DFT results

## Au2In [I4/mmm]
MACE-MPA-0 (machine-learned potential) results
B0: 92 GPa

## monoclinic Ga₂B₂AsP₃ [No. 6]
LDA results
cell volume per atom: 15.7 Å3/atom

## orthorhombic GaAl₂As₃ [No. 20]
GW (G0W0 from PBE) results
calculated min. direct gap: 1.821 eV

## rhombohedral Cd₃HgS₃Te [No. 160]
r²SCAN+rVV10 results
formation energy per atom: -0.59 eV atom⁻¹

## orthorhombic Rb₂TlI₃ [No. 71], (001) biaxial strain, ε = -0.75%
HISS+SOC results
min. optical phonon freq. at Γ (imag. as negative): 20.04 cm^-1

## orthorhombic Ni₃Au₃Ag₂ [No. 42]
EAM (force field) results
modulus of rigidity (Hill average): 33.90 GPa
polycrystalline Young's modulus (Hill): 94.30 GPa
highest zone-center phonon frequency of the computed cell: 212.8 cm^-1
energy relative to the composition-weighted average of Au₃Ag and Ni₃Ag in their Pmm2 forms: -37.77 meV atom⁻¹
νH: 0.391
longitudinal acoustic velocity (polycrystalline average): 3.730 km s⁻¹

## rhombohedral CoNi₃ [No. 166]
r²SCAN results
crystal density: 9.241 g/cc
average nearest-neighbor distance: 2.455 Å
cell length a: 2.455 Å
lattice parameter c: 24.27 Å
mean bond length between the Ni site and its 12 nearest neighbours: 2.463 Å

## hexagonal HfZrMoN₃ [No. 186]
OFR2 results
cell volume per atom: 11.0 Å3/atom

## rhombohedral VCo₃Si₄ [No. 146]
r²SCAN results
crystal density: 6.251 g/cc
average nearest-neighbor distance: 2.289 Å
cell length a: 6.307 Å
lattice parameter c: 7.867 Å
mean bond length between the V site and its 13 nearest neighbours: 2.576 Å

## elpasolite Cs₂NaLuBr₆ [No. 225]
r²SCAN results
calculated min. direct gap: 5.059 eV

## cubic ScZrRhCu [No. 216], 12 GPa
PET-OMAD-S (machine-learned potential) results
remark: without LO-TO splitting
highest Γ-point phonon frequency: 259 cm^-1

## monoclinic InGaN₂ [No. 8]
PBEsol results
remark: without LO-TO splitting
highest Γ-point phonon frequency: 638 cm^-1